Computed values

Al1 Lu1 O7 Si2 (C2, no. 5) by HSE06 (remark: doubtful: it includes the strain energy of another functional's geometry) => Lu₂Si₂O₇–Al₂Si₂O₇ mixing energy (C2/m endmembers as reference) 6.035 meV/atom